Simulation summary

formula	space group	case	method	remark	result
rhombohedral HgCdSe2	R3m	-	r²SCAN+rVV10	-	mean phonon frequency 112 cm-1; Debye temperature of the mean phonon frequency 215 K; widest phonon gap 12 cm-1; zero point energy 20.9 meV/atom; isochoric specific heat at 298 K 0.205 J/(g K)
trigonal LaFeIrO6	P312	-	r²SCAN+U and HSE06	-	static dielectric constant 30.2
CdI2-type nickel dioxide	-	-	r²SCAN+U + SOC	The undoped crystal's own electrons and holes change the coefficient by 10 μV/K or more up to 10¹⁸ per cm³ at 900 K, and the second set's often at heavier doping and lower temperature too. Those values hang on the gap, and on giving electrons and holes the same relaxation time. HSE06 gives these bands a gap of 2.49 eV	undoped Seebeck coefficient (a, 900 K) -416 μV/K; undoped Seebeck coefficient (c, 900 K) -364 μV/K
tetragonal MgGaN	P4/nmm	-	r²SCAN	-	highest phonon frequency 781 cm-1; mean phonon frequency 308 cm-1; Debye temperature of the mean phonon frequency 590 K; widest phonon gap 167 cm-1; zero point energy 57.2 meV/atom; isochoric specific heat at 298 K 0.564 J/(g K)
orthorhombic Sr4FeNbO8	Cmmm	at 300 K	r²SCAN+U	-	frequency below which heat is carried (50%) 137 cm-1; frequency below which heat is carried (90%) 371 cm-1
orthorhombic BaLa2Se4	Pnma	at 600 K	r²SCAN+rVV10	-	median free path (heat carriers) 6.6 nm; median speed (heat carriers) 1.7 km/s; median lifetime (heat carriers) 3.7 ps
BaSrAs2	P-62m	-	r²SCAN+rVV10 and r²SCAN	signs depend on the cell's orientation	piezoelectric strain coefficient (d11) -0.7 pC/N
monoclinic PbTaF7	P21/m	-	r²SCAN	-	calculated least direct gap with spin-orbit coupling 5.61 eV
monoclinic mercury(II) molybdate (HgMoO4)	C2/c	at 600 K	r²SCAN	-	lattice thermal conductivity 1.6 W/(m K); isotopically pure lattice thermal conductivity 1.6 W/(m K); lattice thermal conductivity in 100 nm grains 1.4 W/(m K); lattice thermal diffusivity 0.57 mm²/s; isochoric heat capacity 2.76 MJ/(m³ K); heat capacity weighted anharmonic linewidth percent of frequency 5.6
tetragonal CaCrF4	I4/mcm	at 300 K	r²SCAN+U	-	frequency below which heat is carried (50%) 67 cm-1; frequency below which heat is carried (90%) 232 cm-1
trigonal zirconium phosphite (Zr(HPO3)2)	P-3	hole carriers	r²SCAN + SOC	-	highest power factor over relaxation time (300 K) 10 ×10¹⁰ W/(m K² s); highest power factor over relaxation time (600 K) 20 ×10¹⁰ W/(m K² s); highest power factor over relaxation time (900 K) 26 ×10¹⁰ W/(m K² s)
tetragonal VWMo6	P4/mmm	-	PBEsol + SOC	-	resistivity at 300 K (a) 7.0 μΩ cm; resistivity at 300 K (c) 7.4 μΩ cm